Calculated properties

At the DFT-r2SCAN level, Ag2ZnSiSe4 [I-42m, No. 121] (using the Ag2ZnSiS4 cell parameters) shows a calculated band gap Eg of 1.35 eV. At the r2SCAN+D3(BJ) level, In3GaSe3S [R3m, No. 160] (under +1.5% shear between [1-100] and [0001]) shows an E_strained − E_unstrained of 0.166 meV per atom and a shearing stress of 0.124 GPa. At the HSE03 level, Hf2ZrS2Se4 [C2/m] shows a calculated band gap Eg of 1.12 eV. According to DFT-r2SCAN, Mn2FeCo [Pmm2, No. 25] (at a pressure of 4 GPa) has a softest optical mode frequency at q = 0 (negative if unstable) of 169.8 1/cm.